Simulation summary

Compound, Space group, System, Functional, Remark, Result
Sc₂GaN₃ (scandium gallium nitride), "I4/mmm, #139", -, DFT (r2SCAN), without LO-TO splitting, highest zone-center phonon 673 cm-1
TaNbCu₂Si₄ (tantalum niobium copper silicide), "P4mm, #99", -, DFT (r2SCAN), -, density of states within about 0.2 eV of the Fermi level 0.164 states/eV per atom
Ca₂InSbO₆, "C2/m, #12", -, DFT (r2SCAN), without LO-TO splitting, highest zone-center phonon 747 cm-1
NaCuF₂ (sodium copper fluoride), "R3̄m, #166", -, DFT (r2SCAN), doubtful, hole mass (harmonic mean over directions) 7.253 m_e
Ga₃AlAsP₃, "Pmm2, #25", -, DFT (r2SCAN), -, lowest optical phonon at the zone centre (negative if imaginary) 95.56 cm⁻¹; mean lattice thermal conductivity at 300 K 44.76 W/(m K); mean lattice thermal conductivity at 300 K with a single isotope of each element 46.08 W/(m K)
CuSiO3, Pmma, -1% biaxial strain in the (001) plane, HSE06+D3(BJ), not the ground state, magnetic moment 0.20 μB/atom
CdZnO₂ (cadmium zinc oxide), "P4̄m2, #115", -, AFQMC, -, cohesive energy 3.396 eV/atom
W₂Se₃Te, "P3m1, #156", "biaxial ε_∥ = -3%, (0001) plane", optB88-vdW, -, lowest optical phonon at the zone centre (negative if imaginary) 20.59 cm⁻¹